Pd3Ge (space group Pm-3m) by HISS (remark: without LO-TO splitting) → highest zone-center phonon frequency 230 cm-1
Y-Sc-Al compound YScAl4 (space group F-43m, cubic) by HISS → theoretical band gap 0.00 eV
Hf2TaSn (space group Cmcm) by DFT-r2SCAN → density of states within about 0.2 eV of the Fermi level 0.686 states/eV per atom
Pt3SSe2Te3 (space group P3m1, trigonal) by r2SCAN+rVV10 → lowest optical phonon at the zone centre (negative if imaginary) 24.90 cm⁻¹
potassium indium oxide (KInO2) (space group P6_3/mmc, hexagonal), +2% (11-20) biaxial strain by r2SCAN+D4 → static dielectric constant 10.1
CoAlRuCu (space group I4/mmm) by HISS → theoretical band gap 0.00 eV
La-Hf-Pd compound LaHfPd2 (space group P4/mmm, tetragonal) by DFT-r2SCAN (remark: doubtful) → mean distance to the nearest neighbour 2.920 Å, lattice constant a 3.361 Å, lattice constant c 7.502 Å, mean distance from the Hf site to its 8 nearest neighbours 2.795 Å
Ta3NbC2Se4 (space group Cm, monoclinic) by DFT (LDA) → density of states within about 0.4 eV of the Fermi level 0.220 states/eV per atom